First-principles data

Crystal; Symmetry; Method; Mean imaginary dielectric constant ε₂ due to interband transitions at wavelengths of 800 to 2500 nm
Al2Ca3Ge4; No. 12; DFT (r2SCAN); 9.1
RhZrGe; No. 62; DFT (r2SCAN); 25
Au3Ag12Cu; No. 123; DFT (r2SCAN); 13
Zn2Au3Ag3; No. 63; DFT (r2SCAN); 48
FeMnScC2; No. 119; DFT (r2SCAN); 31
CuLaCaSi3; No. 69; DFT (r2SCAN); 16
AlAu5Pd6; No. 71; DFT (r2SCAN); 29
Pt6La2Si; No. 164; DFT (r2SCAN); 31
Ga11ZnCo4; No. 10; DFT (r2SCAN); 18
CaZrCu4Al2; P-6m2; DFT (r2SCAN); 25
Al2AuIr2CoTi2; No. 115; DFT (r2SCAN); 21
YPd7Sn2; I4/mmm; DFT (r2SCAN); 25
Ti2Ni3Si4; Cmce; DFT (r2SCAN); 34
PtPdNi2Ge2; No. 99; DFT (r2SCAN); 39
Zn3Cu; No. 63; DFT (r2SCAN); 11
V2TaN; No. 12; DFT (r2SCAN); 41
MgVRhIr; P4mm; DFT (r2SCAN); 32
CaGa2Ge; Pnma; DFT (r2SCAN); 33
Nd2NiB10; Pbam; DFT (r2SCAN); 20
Co3La2; No. 164; r2SCAN+rVV10; 29
Ni2S; No. 36; DFT (r2SCAN); 28
NbTiSi2P2; No. 99; DFT (r2SCAN); 16
Ir3Rh2; No. 139; DFT (r2SCAN); 61
Pd6Au5In; Immm; DFT (r2SCAN); 25
Sn2AuPd3; No. 164; DFT (r2SCAN); 28
Zn6ScY5; No. 65; DFT (r2SCAN); 14
In2Au3Ag2; No. 12; DFT (r2SCAN); 36
La2Pd5Zn; I4mm; DFT (r2SCAN); 33
Ti3Zn4Ga2; C2/m; DFT (r2SCAN); 30
Al4Mo2Zr; No. 139; DFT (r2SCAN); 43
Ru2Lu3Ge3; No. 63; DFT (r2SCAN); 25
La2Ni3Ga; Fmmm; DFT (r2SCAN); 43